Crystal  Symmetry  Theory  Result
Au2EuGe2SrZn4  Amm2  MACE-MPA-0 (machine-learned potential)  shear modulus (Hill average) 24.47 GPa; Young's modulus (Hill average) 65.18 GPa; highest zone-centre vibration of the computed cell 198.6 cm⁻¹; energy of mixing from EuAuZn2Ge and SrAuZn2Ge in the I4mm structure 2.106 meV/atom; Poisson's ratio (Hill average) 0.332; longitudinal speed of sound in a polycrystal 3.433 km/s
Hg2Yb  P6/mmm  PET-OMat-S (machine-learned potential)  shear modulus (Hill average) 21.06 GPa; Young's modulus (Hill average) 57.14 GPa; elastic constant C11 119.8 GPa; elastic constant C12 60.59 GPa; elastic constant C13 44.07 GPa; elastic constant C33 79.66 GPa
Al3GaInN7Y2  Cm  PET-MAD-S 1.6 (machine-learned potential)  shear modulus (Hill average) 60.25 GPa; Young's modulus (Hill average) 160.3 GPa; highest zone-centre vibration of the computed cell 761.1 cm⁻¹; energy of mixing from In3GaAl3N7 and Y3GaAl3N7 in the Cm structure 3.633 meV/atom; Poisson's ratio (Hill average) 0.330; longitudinal speed of sound in a polycrystal 6.986 km/s
Rb2Hg3Sn2S8  P-1  r²SCAN  shear modulus (Hill average) 5.97 GPa; Young's modulus (Hill average) 15.91 GPa; Poisson's ratio (Hill average) 0.331; longitudinal speed of sound in a polycrystal 2.230 km/s; transverse speed of sound in a polycrystal 1.120 km/s; elastic Debye temperature 121.1 K
CoFe4Pt3  I4/mmm  PET-OMat-S (machine-learned potential)  shear modulus (Hill average) 71.06 GPa; Young's modulus (Hill average) 188.6 GPa; elastic constant C11 225.9 GPa; elastic constant C12 130.7 GPa; elastic constant C13 170.3 GPa; elastic constant C33 281.7 GPa
BaS3Sr2  C2/c  HSE12s  shear modulus (Hill average) 31.32 GPa; Young's modulus (Hill average) 77.60 GPa; Poisson's ratio (Hill average) 0.239; longitudinal speed of sound in a polycrystal 4.855 km/s; transverse speed of sound in a polycrystal 2.844 km/s; elastic Debye temperature 304.8 K
Cr2VW  Fm-3m  MACE-MPA-0 (machine-learned potential)  shear modulus (Hill average) 101.4 GPa; Young's modulus (Hill average) 275.2 GPa; elastic constant C11 539.8 GPa; elastic constant C12 210.9 GPa; elastic constant C44 72.58 GPa; Poisson's ratio (Hill average) 0.357
AgCd2In2NaS6  Pm  PBEsol  shear modulus (Hill average) 12.86 GPa; Young's modulus (Hill average) 35.65 GPa; Poisson's ratio (Hill average) 0.386; longitudinal speed of sound in a polycrystal 4.010 km/s; transverse speed of sound in a polycrystal 1.730 km/s; elastic Debye temperature 198.9 K
CoITe  C2/m  LDA+U  shear modulus (Hill average) 17.40 GPa; Young's modulus (Hill average) 43.90 GPa; Poisson's ratio (Hill average) 0.262
Hf2PtS6  C2/m  MACE-MPA-0+D3(BJ) (machine-learned potential)  shear modulus (Hill average) 20.59 GPa; Young's modulus (Hill average) 53.23 GPa; highest zone-centre vibration of the computed cell 333.4 cm⁻¹; Poisson's ratio (Hill average) 0.293
BaITe  Immm  SevenNet-0 (machine-learned potential)  shear modulus (Hill average) 6.56 GPa; Young's modulus (Hill average) 17.45 GPa; Poisson's ratio (Hill average) 0.330; longitudinal speed of sound in a polycrystal 2.317 km/s; transverse speed of sound in a polycrystal 1.167 km/s; elastic Debye temperature 109.5 K
Hf4N4NbTa3  I4mm  MACE-MPA-0 (machine-learned potential)  shear modulus (Hill average) 110.6 GPa; Young's modulus (Hill average) 290.0 GPa; highest zone-centre vibration of the computed cell 551.9 cm⁻¹; energy of mixing from HfNbN and HfTaN in the P4/nmm structure 0.556 meV/atom; Poisson's ratio (Hill average) 0.312; longitudinal speed of sound in a polycrystal 5.374 km/s
N3RuTa2  P-62m  PET-OMAD-S (machine-learned potential)  shear modulus (Hill average) 129.6 GPa; Young's modulus (Hill average) 342.6 GPa; elastic constant C11 464.7 GPa; elastic constant C12 287.1 GPa; elastic constant C13 167.1 GPa; elastic constant C33 720.8 GPa
Co3PdNi  Cmcm  EAM (force field)  shear modulus (Hill average) 54.43 GPa; Young's modulus (Hill average) 147.5 GPa; Poisson's ratio (Hill average) 0.355; longitudinal speed of sound in a polycrystal 5.055 km/s; transverse speed of sound in a polycrystal 2.397 km/s; elastic Debye temperature 350.8 K
TaFeB4  P6/mmm  PET-OMat-S (machine-learned potential)  shear modulus (Hill average) 184.3 GPa; Young's modulus (Hill average) 449.9 GPa; elastic constant C11 620.5 GPa; elastic constant C12 130.1 GPa; elastic constant C13 152.9 GPa; elastic constant C33 365.0 GPa
In3Mg2  R-3m  PET-MAD-S 1.6 (machine-learned potential)  shear modulus (Hill average) 12.75 GPa; Young's modulus (Hill average) 34.67 GPa; elastic constant C11 55.86 GPa; elastic constant C12 28.48 GPa; elastic constant C13 34.80 GPa; elastic constant C33 64.77 GPa